WZ AlAs (10-10) surface, 14.0 Å thick film; DFT (LDA); EA: 4.11 eV [experiment: AlAs (zincblende, F-43m): electron affinity = 3.5 eV (298 K)]
ZrNCl in R-3m, sheet, 3 layers; DFT-r2SCAN; EA: 4.75 eV
cubic BAs in F-43m, (110) surface, 20.4 Å film; PBEsol+D3(BJ); EA: 4.85 eV
2H-AlP (10-10) surface, 10.1 Å thick film; DFT-r2SCAN; EA: 3.79 eV
Li2NbO6Sb (11-20) surface in R-3, 10.3 Å thick film; DFT-PBEsol; EA: 4.97 eV
AsIMg2 (11-20) surface in R3m, 8.8 Å thick film; LAK; EA: 3.42 eV
Pb3S2Se (100) surface in C2/m, 19.3 Å thick film; DFT-PBEsol; EA: 3.97 eV
4H-Ge in P63/mmc, (0001) surface, 19.7 Å film, hydrogen-capped; DFT-PBEsol; EA: 4.14 eV
GaS in P-6m2, isolated sheet, 1L; HSE06@PBE; EA: 3.51 eV
OPb in P4/nmm, isolated sheet, thickness of 4 layers; RPBE; EA: 2.49 eV
MoTe2, isolated sheet; RPBE; EA: 3.56 eV
Al2O3 (010) surface in Pnnm, 14.6 Å thick film; DFT-PBE; EA: 4.20 eV [experiment: Al2O3 (phase not stated): electron affinity = 1 eV]
CdBe4S3Se2 in R3m, (11-20) surface, 7.2 Å film; DFT-PBEsol; EA: 3.36 eV
MgO4Zn3 (11-20) surface in R3m, 8.1 Å thick film; DFT-PBE; EA: 4.06 eV
InS3Sc (010) surface in Cm, 7.6 Å thick film; DFT (LDA); EA: 5.21 eV
elpasolite (AlF6K2Na), (110) face, 8.6 Å thick film; HSE06@PBE; EA: 1.87 eV
LaLuO3 (010) surface in P21/m, 7.5 Å thick film; DFT-r2SCAN (remark: doubtful: the cells may differ in a second way, such as a distortion that only some of them made, so their differences needn't come from the stated change); EA: 1.10 eV
CuPt-ordered GaInSb2 (11-20) surface, 4.5 Å thick film; DFT-PBEsol; EA: 3.84 eV
AgBiS2 in R-3m, (11-20) surface, 8.0 Å film; HSE06@PBE; EA: 3.70 eV
2H-GaSb (11-20) surface, 12.8 Å thick film; DFT-PBE; EA: 3.86 eV [experiment: GaSb (cubic, F-43m): electron affinity = 4.06 eV (300 K)]
ScAlAs2 in R-3m, (11-20) surface, 7.6 Å film; DFT-PBE; EA: 4.13 eV
sinoite (N2OSi2), (110) face, 14.1 Å thick film; PBE+D4; EA: 2.96 eV
As2BaCa2 (100) surface in Cmc21, 9.3 Å thick film; DFT-PBEsol; EA: 2.65 eV
Br12LiNaNb2 in Pc, isolated sheet, 1L; DFT (LDA); EA: 5.38 eV